rev-vdW-DF2 gives HCHO adsorbed on the W(110) surface a shortest C-W distance (adsorbate C, surface W) of 2.26 Å, a shortest H-W distance (adsorbate H, surface W) of 2.10 Å, a shortest O-W distance (adsorbate O, surface W) of 2.08 Å, a r_max(C–H), adsorbate-internal bonds of 1.15 Å and a C–O bond length in the adsorbate of 1.46 Å.